Compound; Case; Method; Result
P42/nmc ZrO2 with S replacing 1.56% of the anions; stress-free, Zr32O63S cell; r2SCAN+rVV10; "average QTAIM atomic charge of Zr 2.69 e; average QTAIM atomic charge of O -1.35 e; average QTAIM atomic charge of S -1.14 e"
Ti-doped tetragonal ZrO2 (P42/nmc) with 12.5% of the cation sites substituted; clamped to the polar phase's (111) plane at 0% biaxial strain, in its own lowest orientation, one quasi-random Zr28Ti4O64 cell; r2SCAN+rVV10; "average QTAIM atomic charge of Zr 2.69 e; average QTAIM atomic charge of O -1.32 e"